Calculated properties

| Crystal | Symmetry | Case | Theory | Remark | Substitution energy [eV] |
|---|---|---|---|---|---|
| Zr2CoGa | P21/m | Mo substituting for Zr (16-fold site), 1 in 16 | r2SCAN | doubtful: it includes the strain energy of another functional's geometry | 1.5 |